| compound | case | theory | remark | result |
|---|---|---|---|---|
| an O vacancy near the interface of amorphous La2O3 on amorphous HfO2 | 2.3 Å into the amorphous La2O3 from interface 1, at a site bonded to 4 La | HSE06 | one site in one model; the glass itself may hold the carrier; not converged with the cell's size; this method missed its lab check | thermodynamic charge-state transition energy (-1/-2) measured from the valence band top of amorphous La2O3 4.49 eV; trap level (-1/-2) below EC of a-La2O3 0.23 eV; thermodynamic charge-state transition energy (-1/-2) measured from the valence band top of amorphous HfO2 5.19 eV; trap level (-1/-2) below EC of a-HfO2 0.37 eV |
| interstitial hydrogen near the interface between amorphous La2O3 and the underlying amorphous SiO2 | 3.5 Å into the amorphous SiO2 from interface 2, bonded to 1 O at charge +1, bonded to 1 Si at charge -1 | HISS | one site in one model; one charge is only metastable; not converged with the cell's size; its depth differs with its charge; the same calculation in HSE06 missed its lab check | thermodynamic charge-state transition energy (+1/0) measured from the valence band top of amorphous La2O3 5.75 eV |